Formula  Symmetry  System  Theory  Remark  Result  experiment
Ba₂CaRuO₆  Fm3̄m, no. 225  -  r²SCAN  not the ground state  density of states within about 0.2 eV of the Fermi energy 0.488 states/eV per atom; spin polarization near EF 100 %; maximum atom-resolved spin moment 1.202 μ_B  -
InP  P4₂/mnm, no. 136  (001) surface, 10.4 Å film  HISS  -  electron affinity 4.01 eV  InP (F-43m): electron affinity = 4.4 eV (300 K)
Sc3HfCu2  P4mm  (110) surface, 4.5 Å film  GGA-PBEsol  -  workfunction 3.37 eV  -
SbSeCl  P2₁/m, no. 11  -  DD-r2SCANH  -  theoretical Eg 1.61 eV  -
orthorhombic CoSe₂  Pnnm, no. 58  -  GGA-PBEsol  -  density of states within about 0.4 eV of the Fermi energy 0.720 states/eV per atom  -
BaLaAgS₃  Cmcm, no. 63  antimony at the sulfur position (5-fold site), 1 in 18  r2SCAN+D3(BJ)-ATM  -  total spin moment per cell 1 μ_B; maximum atom-resolved spin moment 0.321 μ_B  -
Ba3SrMg4  P4/mmm  neutral H interstitial, 32-atom cell, from the pure elements  WC  doubtful: it includes the strain energy of another functional's geometry  energy of formation -0.60 eV  -
Zr₄S₃OH₄Br₄  R3m, no. 160  -  LDA  doubtful: it includes the strain energy of another functional's geometry  formation enthalpy -1.73 eV atom⁻¹  -